## Fe2 Mn1 Pd3 [#123]
WC results
electronic density of states near the Fermi level (within about 0.2 eV): 0.729 states/eV per atom
near-E_F spin polarization: -59.88 %
max. atomic spin moment m_s: 3.817 μ_B

## β-Mg3As2, -2% isotropic strain within the (10-10) plane
PBE+D3(BJ) results
hole effective mass (harmonic mean over directions): 0.161 m_0
total energy per atom referenced to zero strain: 5.878 meV/atom
⟨σ_∥⟩ (tension positive): -1.938 GPa

## Bi2 Ga1 O6 Sc1 [#148], -1% isotropic strain within the (0001) plane
r²SCAN results
calculated E_g^dir: 3.095 eV

## Fe1 Na1 O2 [#12], -2% isotropic strain within the (001) plane
PBEsol results
max. atomic spin moment m_s: 3.461 μ_B
total energy per atom referenced to zero strain: 7.708 meV/atom
experimental value: unstrained Fe1 Na1 O2 (β, Pna21): ordered moment 4.2 μB (for Fe, 290 K)